Calculated properties

compound  system  theory  remark  electron affinity [eV]
indium monotelluride  ultrathin sheet, bilayer, 180° twist, Te on top of In  optB86b-vdW  -  4.30
BiSbS3  ultrathin sheet, bilayer, parallel stacking, S over S  r²SCAN+D3(BJ)  doubtful  5.24
InGaTe2  sheet  r²SCAN+D3(BJ)  doubtful  3.80
WSeTe  sheet, two layers, turned 180°, Se over Te  RPBE  doubtful  3.00
molybdenum diselenide  ultrathin sheet, bilayer, 0° twist, Se atop Mo  PBE+D3(BJ)  doubtful  3.96
GeBi2SeTe3  ultrathin sheet  rVV10  doubtful  4.26
Hf2N2IBr  sheet, two layers, turned 180°, I over N  DFT-LDA  doubtful  5.01
hafnium diselenide  ultrathin sheet, parallel-stacked bilayer with Se directly above non-interfacial Se  PBE+D3(BJ)  -  5.03